First-principles data

4H-SiC in P63mc, Ca on Si's site, 4H polytype, quasi-cubic (k) Si site, charge -2 / r2SCAN / on-site force constant of Ca (softest direction) 15.1 eV/Å² / on-site force constant of Ca (intermediate direction) 17.6 eV/Å² / on-site force constant of Ca (stiffest direction) 17.6 eV/Å²
zinc-blende Ge$_{0.5}$Si$_{0.5}$, calcium replacing germanium (CaGe), ordered model, charge -2, Ca relaxed off the site / HSE06 (remark: from a small supercell, whose images affect the defect strongly) / on-site force constant of Ca (softest direction) 4.2 eV/Å² / on-site force constant of Ca (intermediate direction) 4.2 eV/Å² / on-site force constant of Ca (stiffest direction) 10.0 eV/Å²